Computed values

CCSD(T)//ωB97X-D3(BJ) predicts that the gas-phase ligand exchange ZrH2Cl2 + SiH4 → ZrH3Cl + SiH3Cl (remark: not checked against measurements; the saddle lies below the separated products; its basis overbinds saddles with such heavy atoms, so the barrier is probably too low) has a singlet TS enthalpy relative to isolated reactants (T = 298 K) of 100.6 kJ/mol.
RPBE ΔSCF on r2SCAN+rVV10 geometries gives a surface Ni atom (bonded to 4 Si, and to S of the adsorbate; 0.2 Å above the adsorbate-free surface's top heavy atom) beside reacted SF4 (split into F2S (on Ni) and 2 × F (on Si)) on bare NiSi(010), in the setting Pnma, whose b is the shortest axis (coverage 0.89 per nm²) (remark: its lab check passed, but had no case like this; the thin slab distorts; the surface is metastable, as it has a lower form; other products may be lower) a Ni 2p3/2 core-level shift with respect to the substrate line of -0.19 eV.
rev-vdW-DF2 predicts that Ir(CH2CHCH2)3* → Ir(CH2CHCH2)2(CH2CCH2)* + H* on Ir(111) precovered with 5.6 CO/nm² (1.61 nm² cell) (remark: the barrier may be too low, as DFT didn't follow the whole path) has a dTS(C-H), breaking bond of 1.63 Å, a ν_imag of the transition state (magnitude, slab frozen) of 461 cm⁻¹, a net adsorbate charge at the transition state from Bader analysis of 0.28 e and a zero-point energy correction to the forward activation energy of -0.19 eV.
rev-vdW-DF2 predicts that CH3O on Ru(0001) at an initial Cp coverage of 1.9 nm⁻² (1.59 nm² cell) (remark: this method missed its lab check on clean surfaces; the clean surface's cell may differ in width) has an adsorption energy penalty vs. the clean surface (positive = weaker binding) of 0.13 eV.
DFT-HSE06 predicts that Os_Al in sapphire (aluminum(III) oxide) (charge +3, spin 1, about C1 symmetry, nucleus: O with 1 Os at 1.94 Å and 3 Al at 1.94 to 2.15 Å, 1.94 Å from the atom with the most spin) has an isotropic part of the ¹⁷O hyperfine tensor of -2.91 MHz, an axial component of the ¹⁷O hyperfine tensor, (A∥ − A_iso)/2 of -5.37 MHz, a ¹⁷O quadrupole coupling constant of 3.69 MHz, an asymmetry of the EFG tensor of 0.73, a Voronoi spin population of the atom of 0.066 electrons and a s-orbital spin population in the atom's PAW sphere of 0.001 electrons.
DFT-r2SCAN gives an O atom (neighbours In at 2.02 Å (which has 4 O), In at 2.10 Å (5 O), In at 2.12 Å (6 O); 3.16 Å from the defect) at an O vacancy (charge +2; the missing O was bonded to 2 In and 1 Ga; nearest metals Ga at 2.1 Å, In at 2.5 Å, In at 2.7 Å, In at 3.1 Å and In at 3.2 Å) in amorphous In-Ga oxide (In:Ga = 3:1) (remark: not checked against measurements; a learned potential made the glass; without the cell's charged background, about 0.2 eV higher per unit of positive charge; with the core hole its sign may differ) an O 1s binding energy shift without final-state effects, relative to the O average in the defect-free film of -0.32 eV and a ΔEB(O 1s, initial state) with respect to the same site in the defect-free cell of -0.73 eV.
r2SCAN+rVV10 predicts that a 5-atom Co cluster on bare hexagonal La2O3(0001) (lowest flat-lying form) has a shortest Co-Co bond length in the cluster of 2.24 Å, a nearest-neighbour distance to surface O of 1.86 Å, a Bader charge transfer from the cluster to the support (positive when the cluster loses electrons) of 0.30 e, a Hirshfeld-partitioned net spin moment on the supported cluster of 9.3 μB and an adhesion energy from a single-point free-cluster reference at the supported geometry (positive if bound) of 5.87 eV.
DFT-HSE06 predicts that Tc on Hf's site in m-HfO2 (charge -1, spin 1, about C1 symmetry, nucleus: Hf with 7 O at 2.04 to 2.24 Å, 3.33 Å from the atom with the most spin) (remark: hardly checked against measurements for such a metal; the isotropic part lacks core polarization) has a ¹⁷⁷Hf isotropic hyperfine parameter a_iso of 5.71 MHz and an axial part (A∥ − A_iso)/2 of the ¹⁷⁷Hf hyperfine tensor of 0.32 MHz.